Computed values

Calculations on the (001) surface plane of hafnium ditelluride (Fd-3m) (thickness t = 11.3 Å) with r2SCAN yield an electron affinity of 5.01 eV.